First-principles data

We ran hybrid DFT (HSE06) on BeCd3SeTe3 (Amm2, #38) and found that its E_f is -0.6 eV/atom. When Ca3LaSe4 (Cmmm, #65) (uniaxially strained by -1.5% along [010]) is calculated with DFT (PBEsol), the density of states within about 0.2 eV of the Fermi energy is 0.259 states/eV per atom, the strain-induced change in total energy is 2.682 meV/atom and the uniaxial stress σ (positive in tension) is -2.140 GPa.